{"formula": "grain boundary diffusion of Ga along the Σ5 (310)[001] symmetric tilt grain boundary in fcc Rh", "xc": "RPBE", "remark": "the same calculation in r2SCAN missed its lab check; may depend on the cell's width", "Ga interstitial/interstitialcy migration energy, [001] direction [eV]": 1.36}